DFT results

r2SCAN, of the electrons alone, at long wavelengths predicts that K2CO2(CO3) [Amm2] has an optical index n of 1.506 and a birefringence δ of 0.174.
r2SCAN, of the electrons alone, at long wavelengths predicts that triclinic Hf<sub>3</sub>H<sub>2</sub>F<sub>10</sub> [P-1] has an optical index n of 1.734 and a birefringence δ of 0.220.
r2SCAN, of the electrons alone, at long wavelengths gives Ruddlesden-Popper Sr<sub>2</sub>TiO<sub>4</sub> [I4/mmm] an optical index n of 2.133 and a birefringence δ of 0.053.
r2SCAN, of the electrons alone, at long wavelengths gives rhombohedral LiF [R3m] an optical index n of 1.353 and a birefringence δ of 0.004. Experimentally, LiF (Fm-3m) has a refractive index of 1.39 (at 580 nm).
r2SCAN, of the electrons alone, at long wavelengths predicts that BeHfF6 [R-3] has an optical index n of 1.496 and a birefringence δ of 0.004.
r2SCAN, of the electrons alone, at long wavelengths gives layered alpha-LiAlO<sub>2</sub> an optical index n of 1.706 and a birefringence δ of 0.048. In the lab, LiAlO2 (phase not stated) shows a refractive index of 1.6038 (at 589 nm, least principal value).
r2SCAN, of the electrons alone, at long wavelengths gives NaAlSiS4 [I-4] an optical index n of 1.987 and a birefringence δ of 0.014.
r2SCAN, of the electrons alone, at long wavelengths predicts that orthorhombic RbHClF [Ima2] has an optical index n of 1.465 and a birefringence δ of 0.044.
r2SCAN, of the electrons alone, at long wavelengths gives rhombohedral Pb<sub>2</sub>MgMoO<sub>6</sub> [R3] an optical index n of 2.510 and a birefringence δ of 0.002.
r2SCAN, of the electrons alone, at long wavelengths gives hexagonal La2O2S [P-3m1] an optical index n of 2.206 and a birefringence δ of 0.016. In experiments on La2O2S (P-3m1), the refractive index is 2.21.
r2SCAN, of the electrons alone, at long wavelengths gives Rb2WO4 [C2/m] an optical index n of 1.594 and a birefringence δ of 0.012.
r2SCAN, of the electrons alone, at long wavelengths gives LaPO4 [P21/c] an optical index n of 1.829 and a birefringence δ of 0.059. When it is measured, the refractive index is 1.84 (monazite, at 589 nm, greatest principal value).
r2SCAN, of the electrons alone, at long wavelengths gives rhombohedral AcBO<sub>3</sub> [R3m] an optical index n of 1.864 and a birefringence δ of 0.107.
r2SCAN, of the electrons alone, at long wavelengths gives LaAuO2 [P63/mmc] an optical index n of 2.177 and a birefringence δ of 0.015.
r2SCAN, of the electrons alone, at long wavelengths gives BaSb2O6 [P-31m] an optical index n of 1.799 and a birefringence δ of 0.132.
r2SCAN, of the electrons alone, at long wavelengths predicts that BaLa4Ti4O15 [P-3c1] has an optical index n of 2.364 and a birefringence δ of 0.116.
r2SCAN, of the electrons alone, at long wavelengths gives monoclinic Cs<sub>2</sub>PoSeS [C2/m] an optical index n of 2.447 and a birefringence δ of 1.048.
r2SCAN+U, of the electrons alone, at long wavelengths predicts that cubic NaAg<sub>2</sub>CoF<sub>6</sub> [Fm-3m] has an optical index n of 1.676 and a birefringence δ of 0.000.
r2SCAN, of the electrons alone, at long wavelengths gives cubic NaTl<sub>2</sub>GaF<sub>6</sub> [Fm-3m] an optical index n of 1.700 and a birefringence δ of 0.000.
r2SCAN, of the electrons alone predicts that YCuTe2 [P3m1] has an optical index n of 3.250 and a birefringence δ of 0.036.
r2SCAN, of the electrons alone, at long wavelengths predicts that Cs3InF6 [P21/c] has an optical index n of 1.481 and a birefringence δ of 0.003.
r2SCAN, of the electrons alone, at long wavelengths gives rhombohedral TlNi<sub>2</sub>S<sub>3</sub> [R-3m] an optical index n of 3.960 and a birefringence δ of 0.863.
r2SCAN, of the electrons alone, at long wavelengths predicts that triclinic Si<sub>2</sub>O(PO<sub>4</sub>)<sub>2</sub> [P-1] has an optical index n of 1.626 and a birefringence δ of 0.041.
r2SCAN, of the electrons alone, at long wavelengths predicts that rhombohedral Nd<sub>4</sub>Ti<sub>3</sub>O<sub>12</sub> [R-3] has an optical index n of 2.334 and a birefringence δ of 0.162.